When CdZn2S3 (Cmc21) is calculated with a fit to the RPA's screening (on r2SCAN's bands), the screening parameter is 1.26 Å⁻¹.